Simulation summary

Formula, Theory, Remark, Result
dissociation step *Mo(CH2CHCHCH2)3 → *Mo(CH2CHCHCH2)2 + *CH2CHCHCH2 on the (110) facet of Mo, harmonic transition-state theory on r2SCAN+rVV10//rev-vdW-DF2, "the same calculation in rev-vdW-DF2 missed its lab check on barriers; the barrier may be far too high, as the path may not begin at the reactant's lowest pose; no saddle, as the path falls straight to the products", "log10(kf/s⁻¹) at 200 °C 1.7; log10(kf/s⁻¹) at 300 °C 3.5; log10(kf/s⁻¹) at 400 °C 4.7; lg(k_rev/s⁻¹) at 300 °C, site-normalised, unit coverages -5.2; log10 of the reaction probability per incident gas molecule at 300 °C 0.0"
RuH(PF3)2* dissociation to Ru(PF3)2* + H* at the (0001) surface of ruthenium, harmonic transition-state theory on r2SCAN+rVV10//rev-vdW-DF2, the same calculation in rev-vdW-DF2 missed its lab check on barriers; a bond is so stretched that an adsorbate may be little more than its pieces; a ligand is bound by another atom than usual, log10(kf/s⁻¹) at 200 °C 9.1; log10(kf/s⁻¹) at 300 °C 9.7; log10(kf/s⁻¹) at 400 °C 10.2